DFT (PBEsol) run on Mg2CaEu3 (space group P4/mmm, #123) finished: volume = 33.8 Å³ per atom
r2SCAN+rVV10 run on InAg2Y (space group I4/mmm, #139) finished: density of states within about 0.4 eV of the Fermi energy = 0.335 states/eV per atom